Calculated properties

HSE06 run on TiCr₅ intermetallic (space group C2/m, monoclinic), ε_biax = -2.4% in the (010) plane finished: lowest ω_opt(Γ) (< 0 if imaginary) = 217.9 cm-1
PBEsol run on YCuSi (yttrium copper silicide) (space group P4/nmm, tetragonal) finished: lowest ω_opt(Γ) (< 0 if imaginary) = 124.6 cm-1, phonon resistivity ρph perpendicular to c at T = 300 K = 27.47 μΩ cm, phonon-limited resistivity along the c axis at 300 K = 64.54 μΩ cm, λ = 0.239, electron MFP at 300 K = 6.818 nm
rVV10 run on SrO4Cl2 (space group Ccce) finished: lowest ω_opt(Γ) (< 0 if imaginary) = 90.11 cm-1
HSE06+D3 run on H₅NI₂ (space group Imm2, orthorhombic) finished: lowest ω_opt(Γ) (< 0 if imaginary) = 50.25 cm-1